Calculated properties

hexagonal Eu-Pd-Bi compound EuPdBi (P6_3mc); r2SCAN; energy of formation: -0.83 eV per atom
orthorhombic La-Pd-Cu compound LaPd2Cu (Cmcm); PBE; energy of formation: -0.58 eV per atom
W3MoO8 (P1); r2SCAN; energy of formation: -2.11 eV per atom
cubic barium lead bromide (Ba3PbBr8) (Pm-3m); r²SCAN+rVV10; energy of formation: -2.15 eV per atom
triclinic RuBr2Cl6 (P-1); r²SCAN+rVV10; energy of formation: -0.49 eV per atom
orthorhombic Mn-Ir compound Mn2Ir (Pnma); r2SCAN; energy of formation: -0.36 eV per atom
hexagonal Ti-Ni-Ga compound TiNiGa (P6_3/mmc), spin-unpolarized; r2SCAN; energy of formation: -0.53 eV per atom
rhombohedral lithium copper iron oxide (Li4CuFe3O8) (R-3m); r²SCAN+U; energy of formation: -1.77 eV per atom
monoclinic europium iridium silicide (Eu2Ir2Si) (C2/c); r2SCAN; energy of formation: -0.79 eV per atom
trigonal rubidium beryllium fluoride (RbBe2F5) (P321); r2SCAN; energy of formation: -3.43 eV per atom
Ba4Zr3TiO12 (Im-3m); HSE06; energy of formation: -3.36 eV per atom
rhombohedral rubidium barium chromium oxide (Rb2BaCr2O8) (R-3m); r2SCAN; energy of formation: -2.36 eV per atom
Na3AgS2 (R-3c); r2SCAN; energy of formation: -0.99 eV per atom
orthorhombic silver cadmium oxide (Ag2CdO4) (Pbcm); r2SCAN; energy of formation: -0.44 eV per atom
orthorhombic CsMnSeS (Immm); r2SCAN; energy of formation: -1.13 eV per atom
cubic V-Mn-Ga compound V2MnGa (F-43m); PBE; energy of formation: -0.11 eV per atom
ζ-Fe2N-type V2C; r2SCAN; energy of formation: -0.56 eV per atom [measured: V2C (phase not stated): formation enthalpy = -146 kJ/mol (298 K)]
orthorhombic Cu2O(SO4) (Fddd); HSE06; energy of formation: -1.05 eV per atom [measured: Cu2O(SO4) (C2/m): formation enthalpy = -223.8 kcal/mol (single crystal, 298 K)]
triclinic copper magnesium nickel oxide (CuMg4Ni2O8) (P-1); r²SCAN+U; energy of formation: -2.05 eV per atom
orthorhombic chromium nickel silicide (CrNiSi) (Pnma); r2SCAN; energy of formation: -0.41 eV per atom
orthorhombic Cs2PdI2Br4 (Imm2); HSEsol; energy of formation: -1.06 eV per atom
wurtzite CuCl (P6_3mc); r2SCAN; energy of formation: -0.55 eV per atom [measured: CuCl (zincblende, F-43m): formation enthalpy = -134.7 kJ/mol (298 K)]
monoclinic PtSi2As2 (Cc); r²SCAN+rVV10; energy of formation: -0.38 eV per atom
tetragonal lithium thallium oxide (LiTlO2) (I4_1/amd); r²SCAN+rVV10; energy of formation: -1.29 eV per atom
tetragonal rubidium thallium fluoride (RbTl4F5) (I-4); PBE0; energy of formation: -1.94 eV per atom
Lu2ZnHfO6 (P21/c); r²SCANh; energy of formation: -3.35 eV per atom
tetragonal AsF5 (I4); r²SCAN+rVV10; energy of formation: -2.24 eV per atom
tetragonal Ca-Ag compound Ca5Ag3 (I4/mcm); r2SCAN; energy of formation: -0.26 eV per atom
trigonal cesium gadolinium chloride (Cs3Gd2Cl9) (P-3m1); r²SCAN+rVV10; energy of formation: -2.58 eV per atom
cubic Li-Au-In compound Li2AuIn (F-43m); r2SCAN; energy of formation: -0.52 eV per atom
tetragonal Pd2OCl2 (I4_1/amd); HSE06; energy of formation: -0.62 eV per atom
monoclinic sodium manganese fluoride (NaMnF4) (C2/m); r2SCAN; energy of formation: -2.94 eV per atom